low-density amorphous InGaZnO4 (5.53 g/cm³), O vacancy holding one H (charge 0; as H on metal; the missing O was bonded to 2 In and 1 Ga; nearest metals In at 1.7 Å, In at 2.1 Å, Ga at 2.9 Å, Zn at 3.0 Å and Ga at 3.1 Å) by LAK on r2SCAN geometries (remark: not checked against measurements; a learned potential made the glass; it may ionize in a larger cell; this form is never the stable one in HSE06) → rms width of the whole ESR spectrum from In, Ga and H hyperfine coupling 465.7 mT, standard deviation of the full EPR spectrum due to In, Ga and H hyperfine splittings excluding the largest-contributing nucleus 10.5 mT, spin participation ratio (as a fraction of a cell of about 170 atoms) 0.035